Task: estimate the r2SCAN result for InSc3S6 in C2/c (temperature: 300).
Answer: κL along the highest-κ direction at 300 K (r2SCAN, BTE) 2.48 W/m·K, isotopically pure average lattice thermal conductivity at 300 K (r2SCAN, BTE) 2.23 W/m·K, Γ_4ph/Γ_total of heat-carrying phonons at 300 K (r2SCAN, BTE) 8.2 %, phonon mean free path at which the normalized cumulative κL reaches 0.5 (BTE with r2SCAN, T = 300 K) 34.7 nm, a-axis lattice thermal conductivity at 300 K (r2SCAN, phonon BTE) 2.09 W/m·K and lattice contribution to the thermal conductivity along b at 300 K (Boltzmann transport, r2SCAN meta-GGA) 2.24 W/m·K

Task: estimate the r2SCAN result for Zn2PI in Pna21 (temperature: 300).
Answer: κL along the highest-κ direction at 300 K (r2SCAN, BTE) 0.82 W/m·K, isotopically pure average lattice thermal conductivity at 300 K (r2SCAN, BTE) 0.74 W/m·K, Γ_4ph/Γ_total of heat-carrying phonons at 300 K (r2SCAN, BTE) 26.3 %, phonon mean free path at which the normalized cumulative κL reaches 0.5 (BTE with r2SCAN, T = 300 K) 3.4 nm, a-axis lattice thermal conductivity at 300 K (r2SCAN, phonon BTE) 0.70 W/m·K and lattice contribution to the thermal conductivity along b at 300 K (Boltzmann transport, r2SCAN meta-GGA) 0.67 W/m·K

Q: What does r²SCAN+rVV10 give for CdMgGe2P4 in I-4?
A: The κL along the highest-κ direction at 300 K (r2SCAN, BTE) is 13.88 W/m·K.

Q: What does r2SCAN give for CrY3O6 in R-3 (temperature: 300, grain: 20) (remark: without scattering by spins)?
A: The κL along the highest-κ direction at 300 K (r2SCAN, BTE) is 13.89 W/m·K, the isotopically pure average lattice thermal conductivity at 300 K (r2SCAN, BTE) is 13.08 W/m·K, the a-axis lattice thermal conductivity at 300 K (r2SCAN, phonon BTE) is 13.89 W/m·K, the lattice contribution to the thermal conductivity along b at 300 K (Boltzmann transport, r2SCAN meta-GGA) is 13.89 W/m·K and the κph ∥ c (300 K, BTE, r2SCAN) is 11.42 W/m·K.

Task: estimate the r2SCAN result for YNa5O4 in Pbca (temperature: 300).
Answer: κL along the highest-κ direction at 300 K (r2SCAN, BTE) 2.52 W/m·K, isotopically pure average lattice thermal conductivity at 300 K (r2SCAN, BTE) 2.43 W/m·K, r2SCAN four-phonon scattering fraction for heat-carrying modes at 300 K 5.37 %, phonon mean free path at which the normalized cumulative κL reaches 0.5 (BTE with r2SCAN, T = 300 K) 31.7 nm, a-axis lattice thermal conductivity at 300 K (r2SCAN, phonon BTE) 2.29 W/m·K and lattice contribution to the thermal conductivity along b at 300 K (Boltzmann transport, r2SCAN meta-GGA) 2.52 W/m·K

Q: What does r²SCAN+rVV10 give for SbAsSe3 in P21/c (temperature: 300)?
A: The κL along the highest-κ direction at 300 K (r2SCAN, BTE) is 2.68 W/m·K, the isotopically pure average lattice thermal conductivity at 300 K (r2SCAN, BTE) is 1.66 W/m·K, the Γ_4ph/Γ_total of heat-carrying phonons at 300 K (r2SCAN, BTE) is 9.4 %, the phonon mean free path at which the normalized cumulative κL reaches 0.5 (BTE with r2SCAN, T = 300 K) is 21.8 nm, the a-axis lattice thermal conductivity at 300 K (r2SCAN, phonon BTE) is 1.61 W/m·K and the lattice contribution to the thermal conductivity along b at 300 K (Boltzmann transport, r2SCAN meta-GGA) is 0.64 W/m·K.

Q: What does r2SCAN give for Mg2SrN2 in P-3m1 (temperature: 300)?
A: The κL along the highest-κ direction at 300 K (r2SCAN, BTE) is 12.09 W/m·K, the isotopically pure average lattice thermal conductivity at 300 K (r2SCAN, BTE) is 10.90 W/m·K, the Γ_4ph/Γ_total of heat-carrying phonons at 300 K (r2SCAN, BTE) is 6.3 %, the phonon mean free path at which the normalized cumulative κL reaches 0.5 (BTE with r2SCAN, T = 300 K) is 46.0 nm, the a-axis lattice thermal conductivity at 300 K (r2SCAN, phonon BTE) is 12.09 W/m·K and the lattice contribution to the thermal conductivity along b at 300 K (Boltzmann transport, r2SCAN meta-GGA) is 12.09 W/m·K.

Task: estimate the r2SCAN result for thortveitite-type scandium disilicate.
Answer: κL along the highest-κ direction at 300 K (r2SCAN, BTE) 9.84 W/m·K

Q: What does r2SCAN give for Nd2O3 in P-3m1?
A: The κL along the highest-κ direction at 300 K (r2SCAN, BTE) is 5.47 W/m·K.

Q: What does r²SCAN+rVV10 give for ScRhTe in F-43m?
A: The κL along the highest-κ direction at 300 K (r2SCAN, BTE) is 14.41 W/m·K.

Task: estimate the r2SCAN result for Zn3CdS4 in I-42m (temperature: 300).
Answer: κL along the highest-κ direction at 300 K (r2SCAN, BTE) 14.39 W/m·K, isotopically pure average lattice thermal conductivity at 300 K (r2SCAN, BTE) 14.73 W/m·K, Γ_4ph/Γ_total of heat-carrying phonons at 300 K (r2SCAN, BTE) 16.8 %, phonon mean free path at which the normalized cumulative κL reaches 0.5 (BTE with r2SCAN, T = 300 K) 223.8 nm, a-axis lattice thermal conductivity at 300 K (r2SCAN, phonon BTE) 14.39 W/m·K and lattice contribution to the thermal conductivity along b at 300 K (Boltzmann transport, r2SCAN meta-GGA) 14.39 W/m·K

Q: What does r2SCAN give for ThTi2O6 in C2/c?
A: The κL along the highest-κ direction at 300 K (r2SCAN, BTE) is 5.58 W/m·K.

Q: What does r2SCAN give for Mg5CaO6 in C2/m (temperature: 300)?
A: The κL along the highest-κ direction at 300 K (r2SCAN, BTE) is 15.32 W/m·K, the isotopically pure average lattice thermal conductivity at 300 K (r2SCAN, BTE) is 14.61 W/m·K, the Γ_4ph/Γ_total of heat-carrying phonons at 300 K (r2SCAN, BTE) is 8.5 %, the phonon mean free path at which the normalized cumulative κL reaches 0.5 (BTE with r2SCAN, T = 300 K) is 38.9 nm, the a-axis lattice thermal conductivity at 300 K (r2SCAN, phonon BTE) is 14.54 W/m·K and the lattice contribution to the thermal conductivity along b at 300 K (Boltzmann transport, r2SCAN meta-GGA) is 12.99 W/m·K.

Q: What does r2SCAN give for MgZnO2 in P3m1?
A: The κL along the highest-κ direction at 300 K (r2SCAN, BTE) is 51.32 W/m·K and the relative increase in r²SCAN κ_lat at T = 300 K on removing phonon-isotope scattering is 8.9 %.

Task: estimate the r2SCAN result for Sc2Zn2O5 in R3m.
Answer: κL along the highest-κ direction at 300 K (r2SCAN, BTE) 11.79 W/m·K

Task: estimate the r²SCAN+rVV10 result for BiSbTe3 in P2/m.
Answer: κL along the highest-κ direction at 300 K (r2SCAN, BTE) 1.87 W/m·K

Q: What does r²SCAN+rVV10 give for CaB2C6 in P6/mmm (temperature: 300) (remark: without scattering by electrons; metallic, and in good metals electrons carry most of the heat; the lattice part leaves out scattering by electrons, so may be too high)?
A: The κL along the highest-κ direction at 300 K (r2SCAN, BTE) is 105.58 W/m·K, the isotopically pure average lattice thermal conductivity at 300 K (r2SCAN, BTE) is 84.70 W/m·K, the a-axis lattice thermal conductivity at 300 K (r2SCAN, phonon BTE) is 105.58 W/m·K, the lattice contribution to the thermal conductivity along b at 300 K (Boltzmann transport, r2SCAN meta-GGA) is 105.58 W/m·K and the κph ∥ c (300 K, BTE, r2SCAN) is 18.50 W/m·K.

Q: What does r²SCAN+rVV10 give for SnAu2F8 in P-1?
A: The κL along the highest-κ direction at 300 K (r2SCAN, BTE) is 2.18 W/m·K.

Task: estimate the r²SCAN+rVV10 result for 15R-ZnS in R3m.
Answer: κL along the highest-κ direction at 300 K (r2SCAN, BTE) 34.90 W/m·K and gain in phonon thermal conductivity at 300 K on removing isotope scattering (r2SCAN with a dispersion correction) 12.0 %

Q: What does r²SCAN+rVV10 give for Y3PrS6 in P21/m?
A: The κL along the highest-κ direction at 300 K (r2SCAN, BTE) is 5.32 W/m·K.

Q: What does r2SCAN give for SnCu2Se2S in Cc (temperature: 300) (remark: without scattering by electrons)?
A: The κL along the highest-κ direction at 300 K (r2SCAN, BTE) is 6.71 W/m·K, the isotopically pure average lattice thermal conductivity at 300 K (r2SCAN, BTE) is 6.35 W/m·K, the a-axis lattice thermal conductivity at 300 K (r2SCAN, phonon BTE) is 6.70 W/m·K, the lattice contribution to the thermal conductivity along b at 300 K (Boltzmann transport, r2SCAN meta-GGA) is 6.03 W/m·K and the κph ∥ c (300 K, BTE, r2SCAN) is 6.26 W/m·K.

Task: estimate the r²SCAN+rVV10 result for Sn4CaTe5 in R-3m (temperature: 300).
Answer: κL along the highest-κ direction at 300 K (r2SCAN, BTE) 1.14 W/m·K, isotopically pure average lattice thermal conductivity at 300 K (r2SCAN, BTE) 1.09 W/m·K, Γ_4ph/Γ_total of heat-carrying phonons at 300 K (r2SCAN, BTE) 24.4 %, phonon mean free path at which the normalized cumulative κL reaches 0.5 (BTE with r2SCAN, T = 300 K) 3.7 nm, a-axis lattice thermal conductivity at 300 K (r2SCAN, phonon BTE) 1.14 W/m·K and lattice contribution to the thermal conductivity along b at 300 K (Boltzmann transport, r2SCAN meta-GGA) 1.14 W/m·K

Q: What does r2SCAN give for Ga2ZnGeN4 in I-42m?
A: The κL along the highest-κ direction at 300 K (r2SCAN, BTE) is 88.61 W/m·K and the relative increase in r²SCAN κ_lat at T = 300 K on removing phonon-isotope scattering is 10.9 %.

Task: estimate the r²SCAN+rVV10 result for In2MgGeN4 in Pmn21 (temperature: 300).
Answer: κL along the highest-κ direction at 300 K (r2SCAN, BTE) 50.60 W/m·K, isotopically pure average lattice thermal conductivity at 300 K (r2SCAN, BTE) 47.18 W/m·K, four-phonon contribution to the total scattering rate of heat-carrying phonons at 300 K (dispersion-corrected r2SCAN) 3.49 %, phonon mean free path at which the normalized cumulative κL reaches 0.5 (BTE with r2SCAN, T = 300 K) 341.7 nm, a-axis lattice thermal conductivity at 300 K (r2SCAN, phonon BTE) 50.60 W/m·K and lattice contribution to the thermal conductivity along b at 300 K (Boltzmann transport, r2SCAN meta-GGA) 43.07 W/m·K